Simulation summary

Within PET-OMat-S (machine-learned potential), ZnCuSi2 in Pmn21 is found to have a lowest optical phonon at the zone centre (negative if imaginary) of 51.89 cm⁻¹.